{"formula": "Hf3Zr2S10", "sg": "P-3m1", "xc": "MACE-MPA-0+D3(BJ) (machine-learned potential)", "lowest optical-branch frequency at the BZ center (negative for an imaginary mode) [cm⁻¹]": 12.33}
{"formula": "TiNbSi4", "sg": "#22", "xc": "DFT-PBEsol", "formation energy per atom [eV per atom]": -0.7}